[r2SCAN-D4//ωB97X-D3(BJ)] process e⁻ + SiCl3(NSi2H6) → SiCl3⁻ + NSi2H6 (DEA, gas phase) (remark: not checked against measurements): 0 K thermochemical limit for the reaction = 1.87 eV
[hybrid DFT (HSE06)] self-trapped holes (a peroxide at charge +2) in amorphous In-Ga oxide (In:Ga = 1:5), on atoms within a few Å of an O site at the top of the valence band, originally bonded to Ga at 1.86 Å, In at 2.03 Å, In at 2.13 Å, Fermi level at the conduction band minimum, against the perfect film (remark: a learned potential made the glass; not checked against measurements, and a related check on crystals missed; one site in one model): defect formation energy, q = +2 = 3.81 eV
[r2SCAN+rVV10] 4-layer stack of BN in Ab Ca Bc Cb stacking, sites labeled bottom to top, uppercase for anions and lowercase for cations: perpendicular separation of neighbouring atomic planes across the gap between layers 1 and 2 from the bottom = 3.278 Å, perpendicular separation of neighbouring atomic planes across the gap between layers 2 and 3 from the bottom = 3.264 Å, perpendicular separation of neighbouring atomic planes across the gap between layers 3 and 4 from the bottom = 3.286 Å
[DFT (r2SCAN)] β-Ga2O3 (C2/m) with substitutional W_Ga at a concentration of 1.6×10²¹ cm⁻³ (4.17% of Ga sites), periodic supercell, dopant charge state q = 0, site next to 6 O, undoped r2SCAN cell parameters, site point group m, SOC not included (remark: the same calculation in HSE06 missed its lab check; dopant states pin the Fermi level, so the carrier count is an estimate): calculated shift in bandgap energy from the undoped to the doped crystal (host-like band edges) = 0.154 eV
[optB88-vdW//r2SCAN+rVV10] clean Ru(0001), reaction CHO2* → H* + CO2 at a full inhibitor layer of HCOOH (bound by HCOOH → CHO2* + ½ H2; 7.6 per nm²), 1.57 nm² surface unit cell (remark: r2SCAN+rVV10 missed its lab check on layers' densities and losses; a higher saddle may lie on the way): reaction barrier = 1.10 eV
[DFT (r2SCAN)] amorphous In-Ga-Zn-O (In:Ga:Zn = 5:1:6), O atom (bonded to 2 In and 1 Zn; 2.49 Å from the defect) at an O vacancy (charge +2; the missing O was bonded to 3 In; nearest metals In at 2.3 Å, In at 2.5 Å, In at 3.0 Å, In at 3.2 Å and In at 3.3 Å) (remark: such values missed their lab check; a learned potential made the glass; includes a lasting rearrangement of the glass): ¹⁷O quadrupolar coupling constant C_Q = 5.26 MHz, electric field gradient asymmetry parameter = 0.38
[LAK] NiSi2P3 (space group Imm2), r2SCAN structure, axes a < c < b: G/A (ballistic) across (001) = 0.120 ×10¹⁵ S/m², G/A (ballistic) across (100) = 0.305 ×10¹⁵ S/m², G/A (ballistic) across (010) = 0.109 ×10¹⁵ S/m², G/A (ballistic) across (110) = 0.297 ×10¹⁵ S/m², G/A (ballistic) across (101) = 0.270 ×10¹⁵ S/m², G/A (ballistic) across (011) = 0.118 ×10¹⁵ S/m²
[hybrid DFT (HSE06)] monoclinic hafnium oxide (space group P21/c), Sn replacing Hf, global-minimum configuration found for each charge state (remark: not checked against measurements): minimum principal component of the elastic dipole tensor, charge state -2, Fermi level at the valence band maximum (positive for expansion) = 15.2 eV, intermediate principal component of the defect elastic dipole in charge state -2, Fermi energy at the valence-band maximum, positive for a defect that expands the host = 17.4 eV, most positive principal value of the elastic dipole tensor for charge state -2, Fermi level pinned at the VBM (positive for an expansive defect) = 26.0 eV
[PBE0-D3(BJ)/SMD//B3LYP-D4] aqueous cleavage of the Si-O bond of SiF3-OAs(OH)2 (a cluster model of arsenic-doped oxide) by F⁻, microsolvated by 3 extra waters, 1 mol/L etchant, associative route (remark: this method missed its lab check): Int3 adduct free energy vs. free reactants (25 °C) = -3.6 kJ mol⁻¹, G(TS4) − G(separated reactants) for Si-O cleavage at 25 °C = -1.7 kJ mol⁻¹, Gibbs energy ΔG of the post-reactive complex relative to the reactants at infinite separation (25 °C) = -26.3 kJ mol⁻¹
[ωB97M-V/SMD//B3LYP-D4] the aqueous cleavage of the Sn-N bond of Sn(OH)3-NHSn(OH)3 (a cluster model of the oxidised surface of a nitride of Sn) by H3PO4, 3 further explicit waters, etchant at 1 mol/L, a path on which the metal first binds the new group (remark: this method missed its lab check; includes the metal's uptake of water; the metal may hold too few waters; forms with a further bridge, which can be much lower, were left out): ΔG_RC relative to isolated reactants (T = 25 °C) = -59.6 kJ mol⁻¹, G_rel of the 1st TS (forming Sn–O bond, 25 °C, zero at separated reactants) = -52.2 kJ mol⁻¹, ΔG of the intermediate vs. separated reactants (bond intact, new ligand other than H2O on the metal, 25 °C) = -119.5 kJ mol⁻¹, Gibbs energy ΔG of the post-reactive complex relative to the reactants at infinite separation (25 °C) = -85.5 kJ mol⁻¹
[DD-PBE0] chlorine interstitial (Cl_i) in amorphous In-Ga oxide with In:Ga = 1:1, E_F at the CBM, referenced to ½Cl2 (remark: a learned potential made the glass; not checked against measurements): formation energy spread (1σ) over sites at charge -1 = 0.44 eV
[a collision-limit estimate on ωB97M(2)//PBE0-D3(BJ)] gas-phase reaction TiCp(OMe)3 → TiCp(OMe)2 + OMe (remark: not checked against measurements): log10 of the upper-bound first-order rate constant (s⁻¹) in the high-pressure limit at 200 °C = -20.0, log10 of the upper-bound first-order rate constant (s⁻¹) in the high-pressure limit at 300 °C = -13.2, log10 of the upper-bound first-order rate constant (s⁻¹) in the high-pressure limit at 400 °C = -8.4
[DFT (r2SCAN)] tetragonal (P42/nmc) ZrO2 with Ba on 3.12% of the cation sites and compensating vacancies on 1.56% of the O sites, clamped to the polar phase's (111) plane at -2% biaxial strain, in its own lowest orientation, one quasi-random Zr31BaO63 cell (remark: not checked against measurements; the tetragonal cell is distorted, and is tetragonal only on average): average high-frequency dielectric constant ε_∞ = 4.93
[RPBE] pseudomorphic Co on bare θ-TaN(0001), ending in Ta (remark: the same calculation in r2SCAN+rVV10 missed its lab check on wetting): energy per atom to add ML 1, referenced to strain-free bulk metal (negative if wetting) = -0.15 eV, per-atom energy of added monolayer 2 with the unstrained bulk metal as zero = 0.41 eV, per-atom energy of added monolayer 3 with the unstrained bulk metal as zero = 0.37 eV, excess surface energy of the monolayer-covered substrate over the bare substrate, bulk-metal reference = -0.31 J m⁻², binding energy per atom of the first monolayer relative to free atoms (positive = bound) = 4.50 eV
[r2SCAN with half a core hole] a-InGaZnO4, O atom (neighbours Ga at 1.86 Å (which has 4 O), Zn at 1.95 Å (4 O), In at 2.10 Å (5 O)), quenched, defect-free, sample ID 1, 1 eV broadening applied, energy calibrant: measured ZnO peak (remark: such values missed their lab check; a learned potential made the glass): X-ray absorption onset E_onset at the O K edge (0.25 Mb criterion) = 531.54 eV, intensity-weighted mean energy of the O K-edge absorption (528–548 eV) = 538.94 eV, energy of the 1st of 3 peaks in the oxygen K-edge X-ray absorption spectrum = 534.5 eV, O K-edge NEXAFS peak energy (2nd peak out of 3) = 538.8 eV, O K-edge photoabsorption peak location (no. 3 of 3) = 541.2 eV
[hybrid DFT (HSE06)] zinc-blende GeSi (space group F-43m), Co on Si's site (remark: this method missed its lab check): q_max (stable charge states) = 0.00 e, lowest thermodynamically stable charge state = -2 e